{"compound": "Y₂Si₃N₆", "space_group": "C2/m", "method": "DFT-r2SCAN", "mean bond length at the Si site for 2-fold coordination [Å]": 1.749}